DFT results

[r2SCAN+rVV10] W_Hf near the a-HfO2/monolayer WSe2 interface, z = 5.9 Å into a-HfO2 (z = 0 at interface 1), bonding neighbors: 7 O (remark: one site in one model; the same calculation in HSE06 missed its lab check): +2/+1 transition energy above the valence-band top of single-layer WSe2 = 0.16 eV, +1/0 transition energy above the valence-band top of single-layer WSe2 = 0.41 eV